When a Ga vacancy with added 2 H near the interface of SiO2 on the polar faces of GaN (3.3 Å into the GaN from interface 1, the Ga face, (0001), of GaN against SiO2) is calculated with r2SCAN (remark: one site in one model; not checked against measurements), the binding energy (positive if bound) relative to 2 separate atoms of interstitial H 4.8 Å into the GaN (Fermi level at mid-gap of GaN) is 7.03 eV and the binding energy (positive if bound) relative to 2 separate atoms of interstitial H 4.8 Å into the GaN (Fermi level at the CBM of GaN) is 6.96 eV.